{"compound": "pristine amorphous HfO2 surface", "system": "ligand transfer O* + BF3 → O-BF2* + F*, which hands F to a top Hf atom (originally bonded to 5 O), surface area of 1.19 nm² per cell", "method": "r²SCAN+rVV10", "remark": "a ligand has nearly transferred in the adsorbed state; one patch of a glass that a learned potential made", "ΔZPE_ads (before reaction) [eV]": 0.03}
{"compound": "(2×1)-reconstructed Ge(100) surface with each dimer capped by one OH and one H and all OH on the same side of the row", "system": "band of the C-C stretch of CH3 bonded to C (mixed with the N-C stretch of CH3 bonded to N; N-C stretch of CH2 bonded to C and N; the 2nd highest in wavenumber of 3 such; one mode per cell) at the reacting site after the step O-H* + Hf(NEtMe)4 → O-Hf(NEtMe)3* + HNEtMe, in-plane cell area of 1.3 nm²", "method": "r²SCAN+rVV10", "remark": "the product may have lower forms", "harmonic normal-mode frequency [1/cm]": 1002}
{"compound": "MgZnO2 (Pmc21) with Sn on 3.12% of the Mg sites (6.6×10²⁰ cm⁻³)", "system": "ordered alloy, periodic array of neutral dopants, at the undoped r2SCAN lattice", "method": "r²SCAN", "remark": "not checked against measurements", "⟨Δa/a⟩ expected on full cell relaxation [%]": 0.236, "strain along the a lattice vector with the cell unconstrained [%]": 0.117, "relaxed-cell strain along b [%]": 0.124, "lattice strain parallel to c on releasing the cell constraint [%]": 0.467, "Δa/a per unit doping concentration [Å3]": 3.57, "calculated lattice-strain component of ΔE_g upon doping [eV]": -0.027}
{"compound": "AlN(10-10), with one OH on each top Al and one H on each top N", "system": "reaction O-H* + Ti(NMe2)4 → O-Ti(NMe2)3* + HNMe2 (first ligand exchange), 0.93 nm² cell", "method": "ωB97M-V//r²SCAN+rVV10", "remark": "r2SCAN+rVV10 missed its lab check on barriers; a lower path may exist; other bonds change too", "reverse barrier height with respect to the products in their adsorbed state [eV]": 0.69}
{"compound": "adsorbate-free Co(0001) surface", "system": "ordered monolayer of the alkyne C8H6 (R-C≡CH → RCC* + ½ H2, R = phenyl)", "method": "r²SCAN+rVV10 on rev-vdW-DF2 geometries", "remark": "not checked against measurements; a small difference, which magnifies errors", "reaction energy per additional molecule as coverage goes from 3.17 to 3.81 nm⁻² (negative if favourable) [eV]": -2.5, "reaction energy per additional molecule as coverage goes from 3.81 to 4.76 nm⁻² (negative if favourable) [eV]": -1.9}
{"compound": "a-InGaO (In:Ga = 1:2)", "system": "O atom (bonded to 1 In and 3 Ga; to 1 In and 2 Ga without the defect; 3.81 Å from the defect) at an O vacancy holding one H (charge +1; as H on metal; the missing O was bonded to 1 In and 2 Ga; nearest metals Ga at 1.9 Å, In at 2.2 Å, Ga at 2.3 Å, Ga at 3.1 Å and Ga at 3.7 Å)", "method": "r²SCAN", "remark": "such values missed their lab check; a learned potential made the glass", "electric quadrupole coupling constant C_Q of the O-17 nucleus [MHz]": 2.70, "EFG asymmetry parameter η": 0.49}
{"compound": "platinum", "space_group": "Fm-3m", "system": "suspended (111)-oriented film, 1.13 nm in thickness,, 5 atomic planes, ordered array of 7.5 O adatoms per nm² on the upper surface, at 300 K, current flow in the [10-1] direction", "method": "r²SCAN on rescaled PBEsol geometries", "remark": "not checked against measurements", "G_ball/W [G₀/nm]": 15.7, "Sharvin conductance per unit area [×10¹⁵ S/m²]": 1.07, "ratio of ballistic conductance per cross-sectional area to that of the bulk": 0.527, "conductivity relative to bulk at the same constant relaxation time": 0.300, "ballistic conductance normalized to the clean-film value in the same crystallographic direction": 0.579}
{"compound": "C11b MoSi2 with As substituted on Si sites at the (114)[1-10] symmetric tilt grain boundary", "system": "Si-site substitution at the site of greatest compression, GB area per solute 0.81 nm²", "method": "r²SCAN", "remark": "not checked against measurements", "E_seg relative to a substitutional site in bulk MoSi2 (negative if bound) [eV]": 0.15}
{"compound": "thermal atomic layer deposition of rhodium on Rh(211) from rhodium acetylacetonate (Rh(acac)3) and O2", "system": "doses: 10 Pa for 2 s then 100 Pa for 10 s, with 5 s purges, acac: acetylacetonate", "method": "a mean-field microkinetic model on r²SCAN+rVV10//rev-vdW-DF2 (worse than guessing on published processes)", "remark": "this model missed its lab check; every site acts as a step edge in the model; the model has no sink for the precursor's carbon, so any that stays limits growth; no sign that the precursor is stable; crowding rests on a rough rule; saturation is unsure, as dense layers rebuild the surface; the slab's lower magnetic state isn't used", "ALD window upper limit (scan range 50–400 °C) [°C]": 400}
{"compound": "fluorinated bixbyite In2O3(111), with 10.1 F per nm²", "system": "etch step *InF3 + *O + HF(g) + H2O(g) → *InF3-F + *O-H + H2O(g) (HF splitting its H-F bond over InF3 and O, with H2O as the proton's relay), at a site with one In that starts bonded to O at 2.09, O at 2.17, O at 2.29, F at 2.11, F at 2.16 and F at 2.24 Å, 1.78 nm² cell", "method": "r²SCAN+rVV10", "remark": "the surface has many forms, and lower ones may exist", "out-of-plane dipole change per cell at the transition state (relative to the surface before reaction, positive outwards) [e Å]": 0.15}
{"compound": "amorphous In-Ga-Zn oxide (In:Ga:Zn = 1:1:4)", "system": "Zn atom (neighbours O at 1.95, 1.97 and 1.97 Å; nearest metal Zn at 2.72 Å; 2.11 Å from the defect) at an O vacancy (charge +1; the missing O was bonded to 4 Zn; nearest metals Zn at 1.8 Å, Zn at 2.1 Å, Zn at 3.1 Å, Zn at 3.2 Å and In at 3.4 Å)", "method": "r²SCAN", "remark": "not checked against measurements; a learned potential made the glass; it may ionize in a larger cell; the isotropic part lacks core polarization; this form is never the stable one in HSE06", "isotropic ⁶⁷Zn hyperfine coupling constant [MHz]": 245, "smallest-magnitude principal value of the ⁶⁷Zn hyperfine tensor [MHz]": 235, "intermediate-magnitude ⁶⁷Zn A-tensor principal component [MHz]": 236, "⁶⁷Zn hyperfine tensor eigenvalue of greatest magnitude [MHz]": 263}
{"compound": "zircon-type hafnium(IV) silicate", "system": "Y-for-Hf substitution complexed with an interstitial H atom, charge -1, spin 1/2, about C1 symmetry, nucleus: O with 1 Si at 1.64 Å and 2 Hf at 2.12 to 2.28 Å, 2.02 Å from the atom with the most spin", "method": "PBEsol on HSE06 geometries", "remark": "this charge is never the stable one", "¹⁷O hyperfine coupling (A_xx + A_yy + A_zz)/3 [MHz]": -33.7, "¹⁷O anisotropic HFCC A_aniso (A∥ = A_iso + 2A_aniso) [MHz]": -13.5, "¹⁷O quadrupole coupling constant [MHz]": -2.39, "Voronoi spin population of the atom [electrons]": 0.080}